Calculated properties

PBEsol on HSE06 geometries run on zinc-blende GaAs, Mg–H defect pair (Mg(Ga)–H(i)), charge -1, spin 1/2, about Cs symmetry, nucleus: As with 1 H at 1.71 Å, 3 Ga at 2.45 to 2.57 Å and 1 Mg at 2.58 Å, 1.71 Å from the atom with the most spin (remark: this charge is never the stable one; not fully relaxed) finished: CQ(⁷⁵As) = 103 MHz, N↑ − N↓ in the atom's Voronoi cell = 0.103 electrons